First-principles data

Formula; Space group; Functional; V/N [Å^3/atom]
Cu3K2F11; Immm; r²SCAN; 13.4